Calculated properties

r2SCAN run on CuZr4P in P4/mcc, no. 124, (3 1 0) surface finished: work function = 3.62 eV
r2SCAN run on PtCaGe in Pnma, no. 62, (2 1 0) surface finished: work function = 3.42 eV